DFT results

| Compound | Symmetry | System | Functional | Remark | Result |
|---|---|---|---|---|---|
| Ni₃Fe | - | slab cut parallel to the (111) plane, approximately 10 Å thick, with Pd on the outermost Ni sites | PBE | doubtful | spin polarisation near the Fermi level -54.52 % |
| In₂SeS | P6₃mc | 2D sheet, thickness of 3 layers | HSE06@PBE | doubtful | ionization potential 6.4 eV |